Computed values

At the GGA-PBEsol level, the neutral point defect Ca_Hg in orthorhombic intermetallic CaHg (Cmmm) (+1% biaxial strain in the (110) plane, 32-atom supercell) shows a DOS near E_F (about ±0.4 eV) of 0.625 states/eV per atom.
At the r2SCAN+rVV10 level, the neutral point defect V_Y in monoclinic CIY (C2/m) (24-atom supercell) shows a DOS near E_F (about ±0.4 eV) of 0.193 states/eV per atom.
At the vdW-DF-cx level, the point defect Cl_S (site 3 of 5) in monoclinic Mo₃S₅Se₃Ta (Pm) (Cl doping level: 10%) (remark: doubtful) shows a DOS near E_F (about ±0.4 eV) of 0.150 states/eV per atom.
At the GGA-PBE level, YAlIn2 (P4/mmm) shows a DOS near E_F (about ±0.4 eV) of 0.416 states/eV per atom, a G_H of 31.43 GPa, a Young's modulus (Voigt–Reuss–Hill average) of 80.01 GPa, a ΔE_mix vs. Pm3̄m YAl₃ and Pm3̄m YIn₃ of 46.09 meV per atom, a ν_H of 0.273 and a polycrystalline longitudinal sound velocity of 4.038 km/s.
According to GGA-PBE, the neutral point defect Hg_Ti in Cr3Si-type HgTi₃ (32-atom supercell) has a DOS near E_F (about ±0.4 eV) of 1.193 states/eV per atom.
At the DFT-LDA level, trigonal AsIn₃NSb (P3m1) shows a DOS near E_F (about ±0.4 eV) of 0.191 states/eV per atom.
According to GGA-PBE, the point defect Ge_As in cubic AsNiSe (P2₁3) (site fraction 1/8) has a DOS near E_F (about ±0.4 eV) of 0.487 states/eV per atom.
At the r2SCAN meta-GGA level, tetragonal AsCuSiZr (P4/nmm) shows a DOS near E_F (about ±0.4 eV) of 0.168 states/eV per atom.
According to GGA-PBE, the neutral point defect Al_Y in monoclinic Y₂AlSi₂ (yttrium aluminum silicide) (C2/m) (35-atom supercell) has a DOS near E_F (about ±0.4 eV) of 0.433 states/eV per atom.
According to rSCAN, the neutral point defect V_Nb in AsCNb₂ MAX phase (32-atom supercell) has a DOS near E_F (about ±0.4 eV) of 0.281 states/eV per atom.
At the r2SCAN+D3(BJ) level, monoclinic TiSnSe₄ (titanium tin selenide) (P2/m) shows a DOS near E_F (about ±0.4 eV) of 0.241 states/eV per atom.
According to GGA-PBE, the point defect B_Al (next to 5 Al and 7 Cu) in monoclinic intermetallic Cu₃Al₄ (C2/m) (site fraction 1/20) has a DOS near E_F (about ±0.4 eV) of 0.325 states/eV per atom.
According to GGA-PBEsol, cubic Ge₃₁P (I4̄3m) has a DOS near E_F (about ±0.4 eV) of 0.198 states/eV per atom.
According to GGA-PBEsol, the point defect Hf_Nb in cubic intermetallic TiNbCo₄ (F4̄3m) (site fraction 1/4) has a DOS near E_F (about ±0.4 eV) of 1.426 states/eV per atom and a spin polarisation of the electronic states near the Fermi level of -8.73 %.
According to DFT-LDA, the point defect Au_Ag in rhombohedral intermetallic AgAl₆ (R3̄) (site fraction 1/4) has a DOS near E_F (about ±0.4 eV) of 0.380 states/eV per atom.
According to optB88-vdW, the point defect Hf_Nb in orthorhombic YNbB₄ (yttrium niobium boride) (Pmmm) (site fraction 1/4) has a DOS near E_F (about ±0.4 eV) of 0.140 states/eV per atom.